Simulation summary

| Crystal | System | Functional | Remark | Solution energy (taking up bixbyite Gd2O3 and giving off rutile TiO2) [eV per Gd] |
|---|---|---|---|---|
| isolated TiO2(101) slab of 6 cation layers cleaved from bulk anatase (I41/amd) | 2×1 cell, bare, doped with 2 Gd for Ti and 1 O vacancy per 39 Å² cell, dopants in the middle layers | one-shot HSE06 on r2SCAN+rVV10 orbitals and geometries | not checked against measurements | 1.044 |